DFT results

Q: What does transition-state theory on optB88-vdW//r2SCAN+rVV10 give for H2 adsorbed on W(110)-(2×1)-O (0.5 ML, threefold hollow sites) (in-plane cell area 1.13 nm²) (remark: not checked against measurements)?
A: The log10 of the rate coefficient for molecular desorption in s⁻¹ at 150 °C is 11.6, the log10 of the rate coefficient for molecular desorption in s⁻¹ at 250 °C is 11.6, the log10 of the rate coefficient for molecular desorption in s⁻¹ at 350 °C is 11.6 and the log10 of the rate coefficient for molecular desorption in s⁻¹ at 450 °C is 11.5.

Q: What does transition-state theory on HSE06-D3(BJ)//r2SCAN+rVV10 give for H2 adsorbed on (0001) face of AlN with NH2 on three quarters of the surface aluminum atoms and NH3 on the remainder, after MoOCl4 converts one N-H* site to N-MoOCl3* with loss of HCl (in-plane cell area 1.00 nm²) (remark: not checked against measurements; the polar slab has an unscreened field; the precursor's own reaction is doubtful; the reference surface relaxed to a lower form)?
A: The log10 of the rate coefficient for molecular desorption in s⁻¹ at 150 °C is 12.5, the log10 of the rate coefficient for molecular desorption in s⁻¹ at 250 °C is 12.6, the log10 of the rate coefficient for molecular desorption in s⁻¹ at 350 °C is 12.5 and the log10 of the rate coefficient for molecular desorption in s⁻¹ at 450 °C is 12.5.

Task: estimate the transition-state theory on r2SCAN+rVV10 result for methoxo(methyl)bis(methylcyclopentadienyl)hafnium adsorbed on a full inhibitor layer of butanethiol (bound by BuSH → C4H9S* + ½ H2; 6.1 per nm²), less one molecule per cell, on clean (111) surface of copper (in-plane cell area 1.48 nm²) (remark: not checked against measurements; with estimated vibrations).
Answer: log10 of the rate coefficient for molecular desorption in s⁻¹ at 150 °C 12.2

Q: What does transition-state theory on rev-vdW-DF2//r2SCAN+rVV10 give for tetrakis(dimethylamido)hafnium adsorbed on a full inhibitor layer of butylphosphonic acid (bound by BuPO3H2 + OH* → PC4H10O3* + H2O; 3.3 per nm²) on amorphous HfO2 with 6.7 OH per 100 Å² of surface (in-plane cell area 1.19 nm²) (remark: not checked against measurements; one patch of a glass that a learned potential made; with estimated vibrations)?
A: The log10 of the rate coefficient for molecular desorption in s⁻¹ at 150 °C is 12.2.